formula	symmetry	case	method	result	measured
Mn4FeSb5	C2/m	-	r2SCAN	density 6.99 g/cm³; energy above competing phases 33 meV/atom; cohesive energy 3.19 eV/atom; states at Fermi level 0.46 per eV per atom	-
Gd2Ni5Cu8Al4	C2/m	-	r2SCAN	density 7.85 g/cm³; energy above competing phases 72 meV/atom; cohesive energy 4.37 eV/atom; states at Fermi level 0.48 per eV per atom	-
La4ScMg3	Cmmm	-	PBE	density 4.49 g/cm³; cohesive energy 3.25 eV/atom; states at Fermi level 1.34 per eV per atom	-
CeMg5As4	C2/m	-	PBE	density 4.04 g/cm³; energy above competing phases 50 meV/atom; cohesive energy 3.08 eV/atom; states at Fermi level 0.68 per eV per atom	-
InPS4	I-4	-	r²SCAN+rVV10	density 3.16 g/cm³; energy above competing phases 1 meV/atom; cohesive energy 3.57 eV/atom	density 3.177 g/cm³ (tetragonal, calculated from X-ray cell)
YCo3B2	P6/mmm	nonmagnetic calculation	r2SCAN	density 7.46 g/cm³; cohesive energy 5.50 eV/atom; states at Fermi level 0.55 per eV per atom	-
Ba2PoI2	R-3m	-	rev-vdW-DF2	density 5.04 g/cm³	-
Co2HfIn	Fm-3m	-	r2SCAN	density 11.19 g/cm³; energy above competing phases -58 meV/atom; cohesive energy 4.86 eV/atom; states at Fermi level 0.27 per eV per atom	-
RaBa2Lu2UO9	P6_3/mmc	-	r2SCAN	density 8.18 g/cm³; cohesive energy 6.44 eV/atom	-
Mg2Zr7Pt	P4/mmm	-	r2SCAN	density 6.59 g/cm³; cohesive energy 5.04 eV/atom; states at Fermi level 1.053 per eV per atom	-
Mg3CrSe4	Pm-3m	-	r2SCAN	density 4.56 g/cm³; energy above competing phases 21 meV/atom; cohesive energy 3.61 eV/atom; states at Fermi level 0.10 per eV per atom	-
NaTlHfF6	P4/nmm	-	r2SCAN	density 5.40 g/cm³; energy above competing phases 12 meV/atom; cohesive energy 5.05 eV/atom	-
β-gallium oxide	-	-	r2SCAN	density 5.93 g/cm³; energy above competing phases -343 meV/atom; cohesive energy 4.93 eV/atom	density 5.88 g/cm³ (β, X-ray density), cohesive energy 4.9031 eV per atom (β, monoclinic, 0 K)
Be4In3Al5S16	R-3m	-	r2SCAN	density 3.44 g/cm³; energy above competing phases 73 meV/atom; cohesive energy 4.17 eV/atom	-
L12 scandium trialuminide	-	-	r2SCAN	density 3.06 g/cm³; cohesive energy 4.18 eV/atom; states at Fermi level 0.30 per eV per atom	density 3.032 g/cm³ (X-ray density)
TlAgPb2F6	P-3m1	-	PBEsol	density 7.87 g/cm³	-
Ti2CoIr	Fm-3m	no spin	r2SCAN	density 10.31 g/cm³; cohesive energy 5.89 eV/atom; states at Fermi level 1.32 per eV per atom	-
BaIr2P2	P4/nmm	-	r2SCAN	density 9.68 g/cm³; cohesive energy 5.39 eV/atom; states at Fermi level 0.54 per eV per atom	-
KV2O4	C2/m	-	PBE	density 3.61 g/cm³; energy above competing phases 57 meV/atom; cohesive energy 5.67 eV/atom; states at Fermi level 0.61 per eV per atom	-
YRu4Sn6	I-42m	-	r2SCAN	density 8.66 g/cm³; energy above competing phases -48 meV/atom; cohesive energy 4.77 eV/atom; states at Fermi level 0.63 per eV per atom	-
zirconium trichloride	P6_3/mcm	-	r²SCAN+D4	density 3.02 g/cm³; energy above competing phases 8 meV/atom	ZrCl3 (phase not stated): density 3.05 g/cm³
Ce2Rh3Si5	Ibam	-	PBE	density 7.14 g/cm³; energy above competing phases -30 meV/atom; cohesive energy 5.84 eV/atom; states at Fermi level 0.59 per eV per atom	-
Ba2PbI6	P-62m	-	r²SCAN+rVV10	density 5.87 g/cm³; energy above competing phases 14 meV/atom; cohesive energy 3.44 eV/atom	-
Fe2P-type titanium dioxide	-	-	PBE	density 5.19 g/cm³; energy above competing phases 340 meV/atom; cohesive energy 6.56 eV/atom	TiO2 (phase not stated): density 4.1 g/cm³; TiO2 (rutile, P42/mnm): cohesive energy 6.6 eV per atom